Simulation summary

the rhombohedral KGdS2 (11-20) surface [#166] (d_slab = 8.1 Å) was studied in DFT-PBEsol, where its surface energy per unit area equals 0.71 J m-2. Within DFT (LDA), a neutral Br antisite on the Cl site (Br_Cl) in monoclinic InClBr2 [#5] (32-atom supercell, referenced to the pure elements) is found to have a ΔEf of 0.18 eV.